Crystal, System, Functional, E_surf of the energetically most favourable (010) termination [J/m2]
alumotantite (AlTaO₄), face: (0 1 0), r²SCAN, 1.40